First-principles data

1. WSnS₂Se₂, two-dimensional crystal: DFT (PBE) average nearest-neighbour interatomic distance 2.516 Å, vertical height h between the lowest and highest atoms 3.377 Å, unit cell dimension a 3.330 Å, b lattice parameter 6.647 Å, average nearest-neighbor distance at the 6-coordinate Sn site 2.814 Å
2. Nb2WVO8 (Cmm2), -4.5% biaxial strain in the (001) plane, other dimensions held: r2SCAN meta-GGA average nearest-neighbour interatomic distance 1.901 Å, minimum first-shell coordination distance d_min of W 1.891 Å, longest W–X distance (X = first-shell neighbor) 2.041 Å
3. CaCu5-type YCo₅, under biaxial strain of -1.5% in the (101̄0) plane, other dimensions fixed: DFT (PBE) average nearest-neighbour interatomic distance 2.465 Å, minimum first-shell coordination distance d_min of Y 2.810 Å, longest Y–X distance (X = first-shell neighbor) 3.124 Å
4. WMo3O12 (Pm), +1.5% shear strain between [010] and [100]: rev-vdW-DF2 average nearest-neighbour interatomic distance 1.778 Å, minimum first-shell coordination distance d_min of Mo 1.680 Å, longest Mo–X distance (X = first-shell neighbor) 2.130 Å
5. Cu6InBi (Pmm2), +3.6% biaxial strain in the (001) plane, other dimensions held: DFT (PBE) average nearest-neighbour interatomic distance 2.651 Å, minimum first-shell coordination distance d_min of In 2.867 Å, longest In–X distance (X = first-shell neighbor) 3.018 Å
6. LaRhSi3 (I4mm), +1.2% shear strain between [100] and [001]: DFT (PBEsol) average nearest-neighbour interatomic distance 2.516 Å, minimum first-shell coordination distance d_min of Rh 2.365 Å, longest Rh–X distance (X = first-shell neighbor) 2.372 Å
7. SbTe₄ (P4/mcc), with the lattice vectors of NbTe₄: DFT (PBEsol) average nearest-neighbour interatomic distance 2.909 Å, average nearest-neighbor distance at the 8-coordinate Sb site 3.182 Å
8. C (Fd-3m), +1% biaxial strain in the (001) plane, other dimensions held: DFT (PBE) average nearest-neighbour interatomic distance 1.558 Å, minimum first-shell coordination distance d_min of C 1.558 Å, longest C–X distance (X = first-shell neighbor) 1.558 Å
9. Hf₂SiN₄ (Fd3̄m), with the lattice vectors of Ge₂SiN₄: r2SCAN meta-GGA average nearest-neighbour interatomic distance 1.787 Å, average nearest-neighbor distance at the 6-coordinate Hf site 2.053 Å
10. RuPO₃, two-dimensional crystal: DFT (PBEsol) average nearest-neighbour interatomic distance 1.693 Å, vertical height h between the lowest and highest atoms 2.921 Å, unit cell dimension a 4.793 Å, average nearest-neighbor distance at the 6-coordinate Ru site 2.196 Å
11. B2 NiMn (Pm-3m), on the lattice of NiGa: DFT (PBE) average nearest-neighbour interatomic distance 2.528 Å, average nearest-neighbor distance at the 8-coordinate Mn site 2.528 Å
12. MnFePtNi₉ (P4mm), shear strain of +2.4% between the [110] and [001] directions: DFT (PBE) average nearest-neighbour interatomic distance 2.494 Å, minimum first-shell coordination distance d_min of Mn 2.505 Å, longest Mn–X distance (X = first-shell neighbor) 2.558 Å
13. TaMo₃As₄ (Cmc2₁), shear strain of +6.75% between the [001] and [010] directions: r2SCAN meta-GGA average nearest-neighbour interatomic distance 2.521 Å, minimum first-shell coordination distance d_min of As 2.481 Å, longest As–X distance (X = first-shell neighbor) 3.057 Å
14. Bi₃SbTe₆, two-dimensional crystal, +1.5% in-plane biaxial strain: DFT (PBEsol) average nearest-neighbour interatomic distance 3.050 Å, vertical height h between the lowest and highest atoms 7.363 Å, minimum first-shell coordination distance d_min of Bi 3.035 Å, longest Bi–X distance (X = first-shell neighbor) 3.248 Å
15. Ni15Al4Ge (P4/mmm), +1.5% shear strain between [110] and [001]: DFT (PBEsol) average nearest-neighbour interatomic distance 2.474 Å, minimum first-shell coordination distance d_min of Al 2.473 Å, longest Al–X distance (X = first-shell neighbor) 2.511 Å
16. Pb₂TiSnO₆ (P4/mmm), with the lattice vectors of Ba₂TiSnO₆: r2SCAN meta-GGA average nearest-neighbour interatomic distance 2.167 Å, average nearest-neighbor distance at the 12-coordinate Pb site 2.877 Å
17. CaTi₄P₆O₂₄ (R3̄), +2.25% [0001] uniaxial strain, lateral dimensions fixed: DFT (PBEsol) average nearest-neighbour interatomic distance 1.607 Å, minimum first-shell coordination distance d_min of Ca 2.462 Å, longest Ca–X distance (X = first-shell neighbor) 2.462 Å
18. BaO (P4/nmm), on the lattice of PbO: PBE+D3(BJ) average nearest-neighbour interatomic distance 2.394 Å, average nearest-neighbor distance at the 4-coordinate Ba site 2.394 Å
19. Ta₃Re₇ (P3m1), with the lattice vectors of Mo₃Re₇: DFT (PBEsol) average nearest-neighbour interatomic distance 2.682 Å, average nearest-neighbor distance at the 12-coordinate Ta site 2.816 Å
20. VZrS₄ (P3̄m1), with the lattice vectors of HfZrS₄: PBE+D3(BJ) average nearest-neighbour interatomic distance 2.500 Å, average nearest-neighbor distance at the 6-coordinate V site 2.444 Å
21. GaS (gallium monosulfide) (R3m), with the lattice vectors of GaSe: PBE+D3(BJ) average nearest-neighbour interatomic distance 2.410 Å, average nearest-neighbor distance at the 3-coordinate S site 2.410 Å
22. cubic double perovskite strontium chromium rhenium oxide, under biaxial strain of -3.6% in the (111) plane, other dimensions fixed: DFT (PBEsol) (remark: doubtful) average nearest-neighbour interatomic distance 2.031 Å, minimum first-shell coordination distance d_min of Sr 2.647 Å, longest Sr–X distance (X = first-shell neighbor) 2.724 Å
23. Sn₂SSe₂Te, two-dimensional crystal, with the lattice vectors of Zr₂SSe₂Te: DFT (PBE) average nearest-neighbour interatomic distance 2.691 Å, vertical height h between the lowest and highest atoms 3.534 Å, average nearest-neighbor distance at the 6-coordinate Sn site 2.744 Å
24. MgSnAs₂ (R3m), +3% [0001] uniaxial strain, lateral dimensions fixed: DFT (PBE) average nearest-neighbour interatomic distance 2.631 Å, minimum first-shell coordination distance d_min of Sn 2.591 Å, longest Sn–X distance (X = first-shell neighbor) 2.768 Å